Calculated properties

GaMe3 adsorbed on fluorinated wurtzite ZnO(0001), with 5.6 bridging F per nm², associative (non-dissociative) adsorption at 0.92 nm⁻²; r2SCAN+rVV10 (remark: the slab has an unscreened polarization field); shortest interfacial Ga-F bond, adsorbate Ga to substrate F 2.06 Å; largest adsorption-induced change in Ga-C bond length 0.044 Å